Simulation summary

Q: What does r²SCAN give for Sc3Ni7Zn2 (space group R-3m)?
A: The spectral reflectance R(λ) at 450 nm is 56 %, the spectral reflectance R(λ) at 550 nm is 58 %, the spectral reflectance R(λ) at 633 nm is 68 % and the spectral reflectance R(λ) at 650 nm is 70 %.

Task: estimate the r2SCAN+rVV10 result for SrBa2Sb2 (space group P-3m1).
Answer: hull distance 55 meV per atom, cohesive energy 3.63 eV atom⁻¹, mass density 4.76 g/cm³ and formation enthalpy with spin-orbit coupling -1.233 eV atom⁻¹

Task: estimate the r²SCAN result for LiScCoSb (space group F-43m).
Answer: m*_DOS (electrons) 3.4 m_e, NC (300 K) 1.6e+20 cm⁻³, energy separation to the next conduction band 1.05 eV, hole effective mass 0.68 m_e, hole DOS mass mdh 4.1 m_e and 300 K effective density of valence-band states NV 2.1e+20 cm⁻³

Task: estimate the r2SCAN shifted to the HSE06 gap result for Y2Zr2O5Se2 (space group I4/mmm).
Answer: calculated energy difference ΔE (absorption onset minus band gap) 0.62 eV, direct optical absorption onset E_onset at 10 μm⁻¹ 4.31 eV, α_direct at λ = 589 nm 0.00 per μm and photovoltaic efficiency limit of a 0.5 μm film from direct optical transitions 5.2 %